orthorhombic CdHgZnS<sub>3</sub> (Pmm2) / r²SCAN / lattice constant a 4.022 Å / lattice constant b 12.15 Å / lattice constant c 5.758 Å
orthorhombic ZrRhPdAu (Pmmm), Zn on the Pd site, 1 in 8 / r²SCAN / lattice constant a 3.870 Å / lattice constant b 3.987 Å / lattice constant c 4.232 Å / mean distance from the doped site to its 12 nearest neighbours 2.848 Å / change in volume per atom 0.291 %
orthorhombic CaSiN<sub>2</sub> (Pna2<sub>1</sub>), Ge on the N site (site 2 of 2), 1 in 16 / r²SCAN / lattice constant a 5.648 Å / lattice constant b 7.003 Å / lattice constant c 5.331 Å / mean distance from the doped site to its 2 nearest neighbours 2.321 Å / change in volume per atom 6.354 %
LiSrZnF6 (P312) / r²SCAN / lattice constant a 5.133 Å / lattice constant c 5.235 Å / density 3.808 g/cm³ / mean distance to the nearest neighbour 1.999 Å / shortest distance between two atoms 1.937 Å
tetragonal MgY<sub>2</sub>Ga<sub>2</sub> (P4/mbm) / r²SCAN / lattice constant a 7.378 Å / lattice constant c 4.283 Å
orthorhombic InGa<sub>5</sub>P<sub>6</sub> (Pmm2), Al on the Ga site (site 1 of 3), 10% Al / HSE / lattice constant a 3.912 Å / lattice constant b 11.76 Å / lattice constant c 5.537 Å / mean distance from the doped site to its 4 nearest neighbours 2.372 Å / change in volume per atom 0.040 %
tetragonal HfPd<sub>6</sub>Ag (P4/mmm), Pt on the Pd site (next to 4 Ag and 8 Pd), 1 in 24 / r²SCAN / lattice constant a 3.976 Å / lattice constant c 7.931 Å / mean distance from the doped site to its 12 nearest neighbours 2.825 Å / change in volume per atom -0.041 %
tetragonal Ba<sub>2</sub>La<sub>4</sub>Sb<sub>3</sub>O<sub>2</sub> (I4/mmm) / r²SCAN / lattice constant a 4.974 Å / lattice constant c 27.32 Å
LiNbO3-type ZnTiO<sub>3</sub> (R3c), Ni on the Ti site, 1 in 8 / HSE / lattice constant a 5.064 Å / lattice constant c 13.60 Å / mean distance from the doped site to its 3 nearest neighbours 1.861 Å / change in volume per atom -1.547 %
hexagonal HfPdGe (P6<sub>3</sub>mc), Sn on the Ge site, 1 in 12 / r²SCAN / lattice constant a 4.287 Å / lattice constant c 6.653 Å / mean distance from the doped site to its 10 nearest neighbours 2.884 Å / change in volume per atom 1.204 %
tetragonal RuIr<sub>2</sub>Co (I-4m2) / GGA-PBEsol / lattice constant a 3.712 Å / lattice constant c 7.509 Å
tetragonal TaPd<sub>6</sub>Al (P4/mmm) / r²SCAN / lattice constant a 3.911 Å / lattice constant c 7.793 Å / density 11.79 g/cm³ / mean distance to the nearest neighbour 2.755 Å / mean distance from Pd to its 12 nearest neighbours 2.762 Å